Simulation summary

We ran rev-vdW-DF2 on r2SCAN+rVV10 geometries on one Kr atom in Al2O3 with an amorphous structure (lowest-energy site in one cell, centered 2.48 Å from the nearest atom of the pristine glass, shortest contact Kr–O 2.71 Å) (remark: not checked against measurements; a learned potential made the glass) and found that its solution energy (from the free gas, negative if bound) is 1.35 eV. We ran PBEsol on rescaled r2SCAN geometries on the oxygen interstitial (O_{i}) in Al3Sc (space group No. 221) (lowest-energy site, O coordinated by 3 Al and 1 Sc, relative to gas-phase O2) (remark: not checked against measurements) and found that its solution energy (without zero-point energy) is -2.89 eV and its solution energy (with zero-point energy from r2SCAN) is -2.85 eV. We ran r2SCAN+rVV10 on r2SCAN geometries on an extra Co atom in hydrogenated amorphous silicon carbonitride (SiCN:H) with 39% H (charge +1, Fermi level at mid-gap, mean over cells' lowest sites) (remark: not checked against measurements; the glass is a bond-switching model; the glass settled further in some cells) and found that its solution energy (against bulk Co) is 2.29 eV and its solution energy (against a free Co atom) is -2.60 eV. We ran RPBE on rescaled r2SCAN geometries on the V_N–H complex in TaN (space group No. 187) (6 Ta and 2 N around the H atom, energy to form the vacancy counted, H2 gas as the H source, removed N placed in a pure N reservoir) (remark: not checked against measurements) and found that its solution energy (without zero-point energy) is 4.75 eV and its solution energy (with zero-point energy from r2SCAN) is 4.73 eV. When the hydrogen interstitial (H_{i}) in Nb (space group No. 229) (lowest-energy site, H coordinated by 4 Nb, relative to gas-phase H2) is calculated with r2SCAN+rVV10 on rescaled r2SCAN geometries, the solution energy (without zero-point energy) is -0.52 eV and the solution energy (with zero-point energy from r2SCAN) is -0.42 eV. When the molybdenum interstitial (Mo_{i}) in Ti5Si3 (space group No. 193) is calculated with optB86b-vdW on r2SCAN geometries (remark: not checked against measurements; a lower, disordered structure isn't counted; it pushes an atom of Si off its site), the solution energy (against bulk Mo) is 2.44 eV. We ran PBE0-D3(BJ) on r2SCAN+rVV10 geometries on one Kr atom in HfO2 with an amorphous structure (lowest-energy site in one cell, centered 0.72 Å from the nearest atom of the pristine glass, shortest contact Kr–O 2.62 Å) (remark: not checked against measurements; a learned potential made the glass; bonds of the glass change) and found that its solution energy (from the free gas, negative if bound) is 2.07 eV. We ran r2SCAN meta-GGA on an extra Au atom in amorphous Ta2N (relaxed from the largest voids, mean over sites) (remark: not checked against measurements; a learned potential made the glass; the glass settled further at some sites) and found that its solution energy (against bulk Au) is 0.20 eV. We ran RPBE on rescaled r2SCAN geometries on interstitial Cl in RhAl (space group Pm-3m) (most stable site, Cl next to 2 Al and 4 Rh, Cl taken from HCl with release of H2) (remark: not checked against measurements; the small cell strains the interstitial, raising its energy) and found that its solution energy (without zero-point energy) is 7.73 eV and its solution energy (with zero-point energy from r2SCAN) is 7.76 eV. We ran rev-vdW-DF2 on r2SCAN+rVV10 geometries on one Ne atom in TiO2 with an amorphous structure (lowest-energy site in one cell, centered 2.58 Å from the nearest atom of the pristine glass, shortest contact Ne–O 2.65 Å) (remark: not checked against measurements; a learned potential made the glass) and found that its solution energy (from the free gas, negative if bound) is 0.08 eV. We ran r2SCAN+rVV10 on one NH3 molecule in amorphous organosilicate dielectric (SiCOH) averaging 0.67 methyl groups per silicon atom (simulated as Si27C18O45H54) (lowest-energy site in one cell, centered 2.29 Å from the nearest atom of the pristine glass, shortest contact N–Si 2.03 Å) (remark: not checked against measurements; the glass is a bond-switching model) and found that its solution energy (from the free gas, negative if bound) is -0.51 eV and its zero-point correction to the solution energy is 0.16 eV. We ran PBEsol on r2SCAN geometries on an extra Li atom in amorphous Al2O3 (charge +1, Fermi level at mid-gap, mean over cells' lowest sites) (remark: not checked against measurements; a learned potential made the glass) and found that its solution energy (against bulk Li) is -2.15 eV and its solution energy (against a free Li atom) is -3.83 eV. When Li_i in amorphous Si4O5N2 (charge state 0, averaged over the lowest-energy site in each cell) is calculated with r2SCAN meta-GGA (remark: not checked against measurements; a learned potential made the glass; charge or spin leaves the guest in some cells), the solution energy (against bulk Li) is -1.07 eV and the solution energy (against a free Li atom) is -2.64 eV. We ran PBEsol on r2SCAN geometries on copper at the aluminum position (Cu_{Al}) in Ti2AlC (space group No. 194) (remark: not checked against measurements) and found that its solution energy (against bulk Cu and bulk Al) is 1.50 eV. When the V_Ti–O complex in Ti2N (space group No. 136) (O adjacent to 5 Ti and 2 N, including the cost of creating the Ti vacancy, relative to gas-phase O2 and pure titanium) is calculated with r2SCAN meta-GGA (remark: not checked against measurements), the solution energy (without zero-point energy) is -0.89 eV and the solution energy (with zero-point energy) is -0.87 eV. When Zn on Mo's site in MoSi2 (space group I4/mmm) is calculated with PBEsol on r2SCAN geometries (remark: not checked against measurements; may not be converged with the cell's size), the solution energy (against bulk Zn and bulk Mo) is 3.85 eV. We ran DD-PBE0 on r2SCAN geometries on Mo dissolved interstitially in amorphous silicon nitride SiN:H with 20% H (q = +1 e, Fermi level in mid-gap, arithmetic mean over the global-minimum sites of the cells) (remark: not checked against measurements; the glass is a bond-switching model) and found that its solution energy (against a free Mo atom) is -2.61 eV. We ran RPBE on rescaled r2SCAN geometries on interstitial F in OsAl (space group Pm-3m) (most stable site, F next to 2 Al and 2 Os, F taken from HF with release of H2) (remark: not checked against measurements) and found that its solution energy (without zero-point energy) is 4.29 eV and its solution energy (with zero-point energy from r2SCAN) is 4.24 eV. When one NH3 molecule in Si32P4O74 model of phosphosilicate glass with one phosphorus atom per eight silicon atoms (lowest-energy site in one cell, centered 2.26 Å from the nearest atom of the pristine glass, shortest contact N–Si 2.00 Å) is calculated with r2SCAN+rVV10 (remark: not checked against measurements; the glass is a bond-switching model), the solution energy (from the free gas, negative if bound) is -0.79 eV and the zero-point correction to the solution energy is 0.16 eV. We ran RPBE on r2SCAN geometries on the nickel interstitial (Ni_{i}) in Mo2N (space group No. 141) (remark: not checked against measurements; the host's order may not be its lowest; the perfect host can distort, which makes this less sure; the ideal crystal is unstable in this method; a lower, rearranged form of the interstitial may be missing) and found that its solution energy (against bulk Ni) is 2.17 eV. We ran r2SCAN on r2SCAN+rVV10 geometries on one HF molecule in Si32C16O48H32 supercell representing OSG (SiCOH) with one CH2 bridge per three oxygen bridges (lowest-energy site in one cell, centered 2.03 Å from the nearest atom of the pristine glass, shortest contact H–O 1.55 Å) (remark: not checked against measurements; the glass is a bond-switching model) and found that its solution energy (from the free gas, negative if bound) is -0.45 eV. When Ir_i in amorphous HfO2 (charge state 0, averaged over the lowest-energy site in each cell) is calculated with HSE06 on r2SCAN geometries (remark: not checked against measurements; a learned potential made the glass; the glass settled further in some cells), the solution energy (against a free Ir atom) is -2.86 eV. When the bromine interstitial (Br_{i}) in W (space group No. 229) (most favorable site, Br coordination: 5 W, host W off-lattice, Br reference: Br2(g)) is calculated with r2SCAN+rVV10 on rescaled r2SCAN geometries (remark: not checked against measurements; the small cell strains the interstitial, raising its energy), the solution energy (without zero-point energy) is 11.40 eV and the solution energy (with zero-point energy from r2SCAN) is 11.44 eV. We ran r2SCAN on r2SCAN+rVV10 geometries on one Kr atom in fluorosilicate glass (SiOF) with 7% F (modelled as Si36F8O68) (at one cell's lowest site, centred 3.19 Å from the nearest atom of the undisturbed glass, closest contact Kr to O 3.27 Å) (remark: not checked against measurements; the glass is a bond-switching model) and found that its solution energy (from the free gas, negative if bound) is -0.04 eV. We ran r2SCAN+rVV10 on r2SCAN geometries on an extra molybdenum atom in organosilicate glass (SiCOH) with one methyl group per three Si (charge state 0, averaged over the lowest-energy site in each cell) (remark: not checked against measurements; the glass is a bond-switching model) and found that its solution energy (against bulk Mo) is 4.85 eV and its solution energy (against a free Mo atom) is -1.13 eV. When an extra Pt atom in amorphous WN (relaxed from the largest voids, mean over sites) is calculated with PBEsol on r2SCAN geometries (remark: not checked against measurements; a learned potential made the glass; the glass settled further at some sites), the solution energy (against bulk Pt) is 0.61 eV. We ran r2SCAN+rVV10 on one H2 molecule in Nb2O5 with an amorphous structure (lowest-energy site in one cell, centered 2.79 Å from the nearest atom of the pristine glass, shortest contact H–O 2.54 Å) (remark: not checked against measurements; a learned potential made the glass) and found that its solution energy (from the free gas, negative if bound) is -0.14 eV and its zero-point correction to the solution energy is 0.09 eV. We ran HSE06 on r2SCAN geometries on Cu_i in amorphous ZnSnO3 (q = -1 e, Fermi level in mid-gap, arithmetic mean over the global-minimum sites of the cells) (remark: not checked against measurements; a learned potential made the glass; charge or spin leaves the guest in some cells; an electronic state is unsure) and found that its solution energy (against a free Cu atom) is -1.30 eV. We ran optB86b-vdW on r2SCAN geometries on Al on Ti's site in TiTaN2 (space group I41/amd) (an ordered alloy) (remark: not checked against measurements) and found that its solution energy (against bulk Al and bulk Ti) is 1.58 eV. When Ru_i in amorphous Ta2O5 (q = +2 e, Fermi level in mid-gap, arithmetic mean over the global-minimum sites of the cells) is calculated with PBEsol on r2SCAN geometries (remark: not checked against measurements; a learned potential made the glass), the solution energy (against bulk Ru) is 1.43 eV and the solution energy (against a free Ru atom) is -6.34 eV. We ran r2SCAN meta-GGA on the V_N–H complex in ZrN (space group No. 225) (N vacancy creation plus H insertion beside 6 Zr, chemical potentials set by H2 gas and pure nitrogen) (remark: not checked against measurements) and found that its solution energy (without zero-point energy) is 2.92 eV and its solution energy (with zero-point energy) is 2.93 eV. We ran PBE0-D3(BJ) on r2SCAN+rVV10 geometries on one Ar atom in AlN with an amorphous structure (lowest-energy site in one cell, centered 0.78 Å from the nearest atom of the pristine glass, shortest contact Ar–Al 2.52 Å) (remark: not checked against measurements; a learned potential made the glass; bonds of the glass change) and found that its solution energy (from the free gas, negative if bound) is 2.69 eV.